First-principles data

crystal; symmetry; method; computed direct gap Eg,dir [eV]
CaCO3; Ama2; HSE06@PBE; 7.139
Be10ZnCdO12; P1; HSE06@PBE; 5.014